Calculated properties

crystal  symmetry  case  theory  valence band maximum below the vacuum level [eV]
BNbO<sub>4</sub> (110) surface  F-43m, cubic  5.4 Å film  HISS+SOC  6.57
ScInAl<sub>2</sub>N<sub>4</sub> (11-20) surface  P3m1, trigonal  8.3 Å film  LDA  5.06
Sn<sub>2</sub>HfSiO<sub>6</sub>  R3, rhombohedral  two-dimensional crystal, 1 layer  r²SCAN+rVV10  5.88
BeZn<sub>2</sub>Te<sub>3</sub>  -  (100)-cut slab, about 8 Å thick ({110} on the underlying cubic axes), with O for the outermost Te  LDA  6.39
WSTe  Imm2, orthorhombic  two-dimensional crystal, 1 layer  HSE06+D3(BJ)  5.28
CsIF  I4/mmm  (101) surface, 8.5 Å film  EV93  4.12
SnGeSSe  P2<sub>1</sub>/m, monoclinic  two-dimensional crystal, 2 layers  HSE06@PBE  5.01
Cu2CdSiS3Se  Cm  (010) surface, 11.6 Å film  PBEsol  5.61